Computed values

formula, space group, theory, result
Nb₃Mo₂Pd, #123, PBEsol, ρ0λ within the basal plane 11.15 10⁻¹⁶ Ω m²; ρλ figure of merit for c-axis transport 10.14 10⁻¹⁶ Ω m²; VRH Poisson's ratio 0.368; longitudinal sound velocity vl (polycrystalline) 5.562 km/s; polycrystalline transverse sound velocity 2.544 km/s; Debye temperature from elastic constants 336.5 K
SrMg₂Rh, #160, r2SCAN, ρ0λ within the basal plane 17.55 10⁻¹⁶ Ω m²; ρλ figure of merit for c-axis transport 26.01 10⁻¹⁶ Ω m²
CdVPd₂, #123, r2SCAN, ρ0λ within the basal plane 9.586 10⁻¹⁶ Ω m²; ρλ figure of merit for c-axis transport 10.38 10⁻¹⁶ Ω m²
NbWC, #129, PBEsol, ρ0λ within the basal plane 8.709 10⁻¹⁶ Ω m²; ρλ figure of merit for c-axis transport 7.667 10⁻¹⁶ Ω m²; VRH Poisson's ratio 0.273; longitudinal sound velocity vl (polycrystalline) 6.383 km/s; polycrystalline transverse sound velocity 3.566 km/s; Debye temperature from elastic constants 504.4 K
RuRh₂, #139, PBEsol, ρ0λ within the basal plane 4.005 10⁻¹⁶ Ω m²; ρλ figure of merit for c-axis transport 6.687 10⁻¹⁶ Ω m²
Y2AuO2, I4/mmm, PBEsol, ρ0λ within the basal plane 15.26 10⁻¹⁶ Ω m²; ρλ figure of merit for c-axis transport 1374 10⁻¹⁶ Ω m²; VRH Poisson's ratio 0.327; longitudinal sound velocity vl (polycrystalline) 4.274 km/s; polycrystalline transverse sound velocity 2.166 km/s; Debye temperature from elastic constants 279.4 K
ZrAl₂Si, #119, r2SCAN, ρ0λ within the basal plane 30.20 10⁻¹⁶ Ω m²; ρλ figure of merit for c-axis transport 45.68 10⁻¹⁶ Ω m²
CaCu₂Zn₂B, #123, PBEsol, ρ0λ within the basal plane 12.71 10⁻¹⁶ Ω m²; ρλ figure of merit for c-axis transport 32.93 10⁻¹⁶ Ω m²; VRH Poisson's ratio 0.276; longitudinal sound velocity vl (polycrystalline) 5.365 km/s; polycrystalline transverse sound velocity 2.985 km/s; Debye temperature from elastic constants 404.0 K